Calculated properties

We ran optB88-vdW on ordered Sn₀.₄Si₀.₆ in No. 44 and found that its electronic density of states near the Fermi level (within about 0.4 eV) is 0.090 states/eV per atom.
We ran optB88-vdW on BiNi₄P₃Te₄ in No. 156 and found that its electronic density of states near the Fermi level (within about 0.4 eV) is 0.495 states/eV per atom.
When NiAs-type SnIr is calculated with r2SCAN+SOC, the electronic density of states near the Fermi level (within about 0.4 eV) is 0.490 states/eV per atom.
When Ta3Mo in P4/mmm is calculated with r2SCAN+D3(BJ)-ATM+SOC, the electronic density of states near the Fermi level (within about 0.4 eV) is 1.073 states/eV per atom.